hexagonal La2O3 (P-3m1, trigonal), Al–Y complex (Al_La–Y_La), charge -1, spin 1/2, about Cs symmetry, nucleus: La with 7 O at 2.34 to 2.74 Å, 3.98 Å from the atom with the most spin, mean of 2 alike / HSE06 (remark: the isotropic part lacks core polarization) / smallest-magnitude principal value of the ¹³⁹La hyperfine tensor 20.6 MHz / intermediate-magnitude principal value of the ¹³⁹La hyperfine tensor 21.5 MHz / eigenvalue of the ¹³⁹La hyperfine interaction tensor with the largest absolute value 21.9 MHz